Simulation summary

r²SCAN+rVV10 run on Co3TiS5 (P2_1/c), spin polarisation off finished: formation energy per atom = -0.79 eV/atom
DFT-PBEsol run on Re3Al (Pm-3n) finished: formation energy per atom = 0.07 eV/atom
DFT-r2SCAN run on Mn3Al (P6_3/mmc), (10-10)-oriented surface finished: workfunction = 4.29 eV
DFT-r2SCAN run on Sc2Ag3Ge3 (Pmmn) finished: formation energy per atom = -0.34 eV/atom